Ru(0001) (clean surface), C atom (bonded to O and Co; one of 2 alike) of intact adsorbed dicobalt hexacarbonyl tert-butylacetylene, coverage 0.63 × 10¹⁴ cm⁻² / PBEsol ΔSCF on r2SCAN+rVV10 geometries (remark: its lab check passed, but had no case like this; partly dissociated, with a bond stretched by over 18%) / C 1s core-level binding energy (CLBE, Fermi-level reference, aligned to one measured peak) 285.90 eV